First-principles data

Q: What does r2SCAN shifted to the HSE06 gap give for Dy$_{3}$CoAlS$_{7}$ (dysprosium cobalt aluminum sulfide) [P6$_{3}$, #173]?
A: The refractive index at 589 nm (across c) is 2.61 and the refractive index at 589 nm (along c) is 3.35.